Formula & Case & Functional & Remark & Result \\
\hline
(10$\bar{1}$0) surface of AlN with one NH$_2$ group bound to each outermost aluminum atom and one hydrogen atom to each outermost nitrogen atom & Mg atom (in C5H5Mg; bonded to 3 C, and to 2 N of the surface) of the adsorbed product of the step N-H* + MgCp2 → N-Mg(C5H5)* + CpH, adsorption density 1.08 nm⁻² & r2SCAN ΔSCF on r2SCAN+rVV10 geometries & not checked against measurements; the product may have lower forms & Mg 2p3/2 CLS relative to Mg with 10 C neighbors in gaseous Mg(C5H5)2 -1.75 eV; initial-state part of the Mg 2p3/2 shift (relative to Mg bonded to 10 C in gaseous MgCp2) -0.65 eV; final-state (screening) part of the Mg 2p3/2 shift (relative to Mg bonded to 10 C in gaseous MgCp2) -1.10 eV \\
hydroxylated (010) surface of β-Ga$_2$O$_3$ with OH densities of 5.8 nm⁻² (terminal) and 5.8 nm⁻² (bridging) & Mg atom (in C5H5Mg; bonded to 5 C, and to 3 O of the surface) of the adsorbed product of the step O-H* + MgCp2 → O-Mg(C5H5)* + CpH, adsorption density 0.73 nm⁻² & HSE06 ΔSCF on r2SCAN+rVV10 geometries & not checked against measurements; the product may have lower forms & Mg 2p3/2 CLS relative to Mg with 10 C neighbors in gaseous Mg(C5H5)2 -1.28 eV \\